DFT results

monoclinic Ta2Ca4O9 [No. 14]; DFT-r2SCAN; band-gap shift per unit pressure: 7.9 meV/GPa; calculated band-gap deformation potential dE_g/d ln V: -1.12 eV; calculated derivative of the smallest direct gap with respect to ln V: -0.86 eV; K: 141 GPa
tetragonal RhCa2H5 [No. 107]; DFT-r2SCAN; band-gap shift per unit pressure: 6.2 meV/GPa; calculated band-gap deformation potential dE_g/d ln V: -0.33 eV; calculated derivative of the smallest direct gap with respect to ln V: -0.33 eV; K: 53.2 GPa
SrGaIrO5 [C2/c]; DFT-r2SCAN; band-gap shift per unit pressure: -3.7 meV/GPa; calculated band-gap deformation potential dE_g/d ln V: 0.40 eV; calculated derivative of the smallest direct gap with respect to ln V: 0.45 eV; log-log slope of magnetic moment versus volume: 0.82; K: 109 GPa
chalcopyrite BeSiP2; DFT-r2SCAN; band-gap shift per unit pressure: -23.5 meV/GPa; calculated band-gap deformation potential dE_g/d ln V: 2.35 eV; calculated derivative of the smallest direct gap with respect to ln V: 2.35 eV; K: 99.9 GPa
orthorhombic Cu2BaTe2 [No. 62]; r2SCAN+rVV10; band-gap shift per unit pressure: -39.0 meV/GPa; calculated band-gap deformation potential dE_g/d ln V: 2.14 eV; calculated derivative of the smallest direct gap with respect to ln V: 1.96 eV; K: 54.7 GPa
Zn3Fe3(AsO4)4 [P21/c]; r2SCAN+U; band-gap shift per unit pressure: -15.9 meV/GPa; calculated band-gap deformation potential dE_g/d ln V: 0.96 eV; calculated derivative of the smallest direct gap with respect to ln V: 0.75 eV; log-log slope of magnetic moment versus volume: 0.05; K: 60.6 GPa
monoclinic C10H8CdN6Se2 [No. 14]; r2SCAN+rVV10; band-gap shift per unit pressure: 20.0 meV/GPa; calculated band-gap deformation potential dE_g/d ln V: -0.27 eV; K: 13.3 GPa
monoclinic ScSbSe3 [No. 11]; r2SCAN+rVV10; band-gap shift per unit pressure: -66.5 meV/GPa; calculated band-gap deformation potential dE_g/d ln V: 2.02 eV; calculated derivative of the smallest direct gap with respect to ln V: 2.70 eV; K: 30.4 GPa